First-principles data

Calculations on P6_3/mmc MoSe2(0001)/P6_3mc ZnO(0001)A with r2SCAN+rVV10 yield a work of separation (WoS) of 0.584 J/m², a minimum distance across the interface d_min of 2.74 Å and an interfacial dipole of -0.510 eV.

Calculations on Fd-3m Si(111)/Cmcm Ta3N5(001) with r2SCAN+rVV10 yield a minimum distance across the interface d_min of 1.81 Å.

Calculations on Pmc2_1 AlGaN2(010) [wurtzite (10-10)] on Pmn2_1 Cu2CdSiS4(110) with r2SCAN+rVV10 with HSE06 band edges yield an E_v(AlGaN2) - E_v(Cu2CdSiS4) of -1.48 eV and an E_c(AlGaN2) - E_c(Cu2CdSiS4) of 0.551 eV.

Calculations on C2/m Hf2Te(001)/Amm2 BaTiO3(010) with r2SCAN+rVV10 (remark: this method failed a lab check: work of separation) yield a work of separation (WoS) of 1.14 J/m².

Calculations on P6_222 NbSi2(0001)/P2_12_12_1 BaSiO3(001) with r2SCAN+rVV10 (remark: this method failed a lab check: work of separation) yield a work of separation (WoS) of 0.808 J/m².

Calculations on an YSi/Ge(001) Schottky junction with r2SCAN meta-GGA yield an interface energy per unit area of -0.0648 J/m².

With r2SCAN+rVV10, we obtain for Pm-3m FeNi3(111)/R-3 ZnTiO3(0001) a minimum distance across the interface d_min of 2.28 Å and an interfacial dipole of 0.717 eV.

With r2SCAN+rVV10 with HSE06 band edges, we obtain for P6_3/mmc InSe(0001) on Immm CsO(011) an E_v(InSe) - E_v(CsO) of -0.782 eV and an E_c(InSe) - E_c(CsO) of -2.89 eV.

Calculations on CuPd(110)/Al2O3(11−20) (corundum structure) with r2SCAN+rVV10 yield an interface distance d_int of 1.75 Å.

Calculations on Fe(110)/MoC(10−10) (tungsten carbide structure) with r2SCAN+rVV10 yield an interfacial cleavage energy of 5.69 J/m², a work of adhesion W_ad (at most 2γ_metal) of 5.68 J/m², a contact angle (CA) of 0 degrees and an interface distance d_int of 1.60 Å.

With r2SCAN+rVV10 with HSE06 band edges, we obtain for P-6m2 InSe(0001) on P6/mmm Li3N(10-10) an E_v(InSe) - E_v(Li3N) of -0.764 eV and an E_c(InSe) - E_c(Li3N) of -1.67 eV.

With r2SCAN+rVV10, we obtain for P6_3/mmc Ho(10-10)/F-43m CdS(110) a minimum distance across the interface d_min of 2.60 Å and an interfacial dipole of -0.892 eV.

Calculations on Fm-3m Au(111)/C2/c Al2Ge2O7(110), lattice match 3 with r2SCAN+rVV10 yield a minimum distance across the interface d_min of 2.31 Å and an interfacial dipole of -1.40 eV.

With r2SCAN+rVV10, we obtain for P-3m1 SiTe2(0001)/Pmc2_1 AlGaN2(010) [wurtzite (10-10)], lattice match 2 a minimum distance across the interface d_min of 2.16 Å and an interfacial dipole of 0.109 eV.

With r2SCAN+rVV10, we obtain for C2/m BiS2(110)/Pnma GeS(100) a work of separation (WoS) of 0.405 J/m², a minimum distance across the interface d_min of 2.53 Å and an interfacial dipole of -0.137 eV.

Calculations on Fm-3m Ag(100)/I4/mmm Y2BiO2(001), lattice match 3 with r2SCAN+rVV10 yield a work of separation (WoS) of 2.25 J/m², a minimum distance across the interface d_min of 2.91 Å and a contact potential difference Φ(Ag) − Φ(Y2BiO2) of 0.237 eV.

With r2SCAN+rVV10 with HSE06 band edges, we obtain for R-3m Bi2Te3(0001) on Fd-3m Si(110), lattice match 2 an E_v(Bi2Te3) - E_v(Si) of 0.344 eV and an E_c(Bi2Te3) - E_c(Si) of -0.510 eV.

Calculations on rhombohedral HfTaC2 in R-3m with r2SCAN meta-GGA yield an epitaxial strain on 4H-SiC(0001) at the optimal symmetry-conserving lattice match of 4.1 %, a minimum matching area on 4H-SiC(0001) within 2% lattice mismatch of 107 Å², a misfit strain for the best simple symmetry-preserving match to 4H-SiC(0001) of 4.1 % and a strain ε of the best simple epitaxial fit to 4H-SiC(0001) of 4.1 %.

With r2SCAN+rVV10, we obtain for P-3m1 TiTe2(0001) on Fm-3m NaI(100) (remark: this method failed a lab check: work of separation) a work of separation (WoS) of 0.215 J/m².

With r2SCAN+rVV10, we obtain for P21/m NbSe3(001) on Pnma Sr2Sn(100) (remark: this method failed a lab check: work of separation) a work of separation (WoS) of 1.55 J/m².

With r2SCAN+rVV10 with HSE06 band edges, we obtain for F-43m CdS(110) on P213 ZrOS(110) an E_v(CdS) - E_v(ZrOS) of 0.513 eV and an E_c(CdS) - E_c(ZrOS) of -0.859 eV.

Calculations on In(101)/HfSiO4(101) (zircon structure) with r2SCAN+rVV10 yield an interface distance d_int of 2.50 Å.

Calculations on a GaP/Al0.3125Ga0.6875P heterostructure on a (001) GaP substrate with HSE06 + SOC yield an E_c(Al0.3125Ga0.6875P) - E_c(GaP) of -0.183 eV, an E_v(GaP) - E_v(Al0.3125Ga0.6875P) of 0.182 eV, a calculated bandgap of GaP of 2.22 eV and a calculated bandgap of Al0.3125Ga0.6875P of 2.22 eV.

With r2SCAN+rVV10, we obtain for Cmcm Pd3S(001)/P4_2/mnm CrO2(100) a work of separation (WoS) of 1.43 J/m², a minimum distance across the interface d_min of 2.02 Å and a contact potential difference Φ(Pd3S) − Φ(CrO2) of -1.74 eV.

Calculations on Fm-3m ScN(100)/P6_3/mmc InGaO3(10-12) with r2SCAN+rVV10 yield a work of separation (WoS) of 1.96 J/m², a minimum distance across the interface d_min of 2.01 Å and an interfacial dipole of -2.57 eV.

Calculations on R-3m RbLuS2(0001) on Pm-3m SrTiO3(100) with r2SCAN+rVV10 with HSE06 band edges yield an E_v(RbLuS2) - E_v(SrTiO3) of 2.85 eV and an E_c(RbLuS2) - E_c(SrTiO3) of 2.75 eV.

Calculations on Fm-3m YN(100)/Fm-3m CaO(100) with r2SCAN+rVV10 yield a work of separation (WoS) of 2.12 J/m², a minimum distance across the interface d_min of 2.43 Å and an interfacial dipole of 1.10 eV.

With r2SCAN+rVV10 with HSE06 band edges, we obtain for 1L-YOBr/1L-HfNI (remark: this method failed a lab check: barrier for holes) an E_v(HfNI) - E_v(YOBr) of 2.81 eV.

With r2SCAN+rVV10 with HSE06 band edges, we obtain for Ibam SiSe2(010) covered by P6_3/mmc Dy(0001) (remark: this method failed a lab check: a barrier's change between two metals on one substrate; 4f levels left out) a barrier height Φ_Bn of 0.839 eV and a barrier height Φ_Bp of 1.82 eV.

Calculations on Cmc21 Gd3GaO6(110) on P42/mnm MgF2(101) with r2SCAN+rVV10 with HSE06 band edges (remark: 4f levels left out) yield an E_v(Gd3GaO6) - E_v(MgF2) of 3.60 eV and an E_c(Gd3GaO6) - E_c(MgF2) of -0.706 eV.

Calculations on P-3m1 BaMg2P2(0001) on C2/c MgGeO3(110) with r2SCAN+rVV10 yield a work of separation (WoS) of 0.820 J/m², a minimum distance across the interface d_min of 1.97 Å and an interfacial dipole of -0.182 eV.

Calculations on 1L-WSSe/1L-MoSe2 with HSE06 with r2SCAN's spin-orbit shift yield a calculated bandgap of MoSe2 of 1.79 eV and a calculated bandgap of WSSe of 1.90 eV.